DFT results

compound & space group & case & method & remark & result \\
\hline
monoclinic hafnium dioxide & P2$_1$/c, #14 & interstitial oxygen paired with interstitial oxygen, charge +1, spin 1/2, about C1 symmetry, nucleus: O with 3 Hf at 2.07 to 2.13 Å and 1 O at 2.20 Å, 2.2 Å from the atom with the most spin & r2SCAN on HSE06 geometries & in a test radical the isotropic part was over 25% off the all-electron value & a$_{iso}$(¹⁷O) -39.3 MHz; uniaxial hyperfine constant b of the oxygen-17 nucleus (A∥ = a + 2b) -31.9 MHz \\
alpha-quartz silicon(IV) oxide & - & silicon-site chromium, charge 0, spin 1, about C2 symmetry, nucleus: O with 2 Si at 1.61 Å, 3.53 Å from the atom with the most spin, mean of 2 alike & HSE06 & - & a$_{iso}$(¹⁷O) -0.68 MHz; uniaxial hyperfine constant b of the oxygen-17 nucleus (A∥ = a + 2b) -0.27 MHz; oxygen-17 quadrupole coupling constant (QCC) -5.41 MHz; EFG asymmetry (V$_{xx}$ − V$_{yy}$)/V$_{zz}$ 0.22; N↑ − N↓ in the atom's Voronoi cell 0.001 electrons; N$_p$↑ − N$_p$↓ in the atom's PAW sphere 0.001 electrons \\